Calculated properties

- β-Si<sub>3</sub>N<sub>4</sub>(0001) with NH<sub>2</sub> and NH coverages of 6.0 and 6.0 nm⁻², etch step (*N)2(*NH)SiCl + HF(g) + H2O(g) → (*N)2(*NH)SiF + HCl(g) + H2O(g) (HF replacing Cl, with H2O as the proton's relay), 1.50 nm² cell: HSE06-D3(BJ)//r²SCAN+rVV10 (remark: not checked against measurements) simultaneous adsorption energy of both reactant molecules (below zero when bound) -1.10 eV, E(separated products) − E(separated reactants) -0.40 eV, energy of the adsorbed products relative to the separated reactants -1.18 eV, E(both gaseous products desorbed) − E(both adsorbed) 0.78 eV
- non-crystalline Ga-Zn oxide of metal composition Ga:Zn = 1:2, Zn atom (bonded to 4 O; 3.72 Å from the defect) at an O vacancy (charge 0; the missing O was bonded to 2 Ga and 1 Zn; nearest metals Ga at 1.6 Å, Ga at 1.6 Å, Zn at 2.9 Å, Zn at 3.4 Å and Zn at 3.4 Å): HSE06 on r²SCAN geometries (remark: such values missed their lab check; a learned potential made the glass; includes a lasting rearrangement of the glass) ⁶⁷Zn C_Q 18.7 MHz
- monoclinic HfO2 [P21/c], interstitial B, net spin 1 μB at charge +2 and 0 μB at charge +1, in a metastable form at charge +1: r2SCAN (remark: one charge is never the lowest (negative U)) ΔQ (+2/+1) 3.11 amu^½ Å, maximum atomic displacement between charge states +2 and +1 0.20 angstrom
- amorphous In-Ga-Zn oxide (In:Ga:Zn = 5:1:6), O atom (bonded to 4 In; 3.07 Å from the defect) at interstitial H (charge -1; as a hydroxyl; nearest metals In at 2.2 Å, Zn at 2.4 Å, Zn at 2.5 Å, In at 2.5 Å and In at 2.9 Å): LAK on r²SCAN geometries (remark: such values missed their lab check; a learned potential made the glass; metals trap two of the electrons, and in HSE06 such forms are almost never as stable as charge +1; includes a lasting rearrangement of the glass) ¹⁷O quadrupole coupling constant (C_Q) 2.15 MHz
- titanium at the Σ5 (310)[001] symmetric tilt grain boundary in fcc aluminum, substituting on the most compressed Al site, one solute atom per 1.01 nm²: r2SCAN (remark: this method missed its lab check; may depend on the cell's size) impurity segregation energy with respect to the substitutional position in bulk Al (negative = attractive) 0.08 eV
- amorphous SiO<sub>2</sub> with one OH group per six Si atoms (Si<sub>36</sub>O<sub>75</sub>H<sub>6</sub> model), reaction Si-O + HF → Si-F + H-O of one molecule with one Si-O bond, at one 1.64 Å bond picked for a low transition state, with the attacked Si bonded to 4 O, and the leaving O to 2 Si at an angle of 120° to the bond: PBE0-D3(BJ) on r²SCAN+rVV10 geometries (remark: barely checked against measurements; the glass is a bond-switching model; probably about 0.2 eV too low, to judge by coupled cluster on molecules) E<sub>act</sub> with respect to the molecule's most favorable state next to the bond 1.06 eV
- thermal ALD of Ir on Ir(111) from Ir(acac)3, then chd, doses: 10 Pa for 2 s then 100 Pa for 10 s, with 5 s purges, acac: acetylacetonate, chd: 1,3-cyclohexadiene: a mean-field microkinetic model on RPBE//rev-vdW-DF2 (worse than guessing on published processes) (remark: this model missed its lab check; the model has no sink for the precursor's carbon, so any that stays limits growth; no growth of Ir; that may be false, as this functional puts deposition too far uphill) net Ir GPC at 100 °C 0.00 atoms/nm², net Ir GPC at 200 °C 0.00 atoms/nm², net Ir GPC at 300 °C 0.00 atoms/nm², net Ir GPC at 400 °C 0.00 atoms/nm²
- reaction MoO2(acac)2* + H* → MoO2(acac)* + Hacac* on Mo(110) precovered with 9.1 H per nm², 1.75 nm² cell, Hacac: acetylacetone (enol), acac: acetylacetonate: r²SCAN+rVV10//rev-vdW-DF2 (remark: the same calculation in rev-vdW-DF2 missed its lab check on clean surfaces' barriers; the barrier may be too high, as the path starts above the reactants' lowest state; the barrier may be too low, as DFT didn't follow the whole path; a lower path may have been missed; DFT didn't follow the whole path) activation energy relative to the separately adsorbed reactants 2.30 eV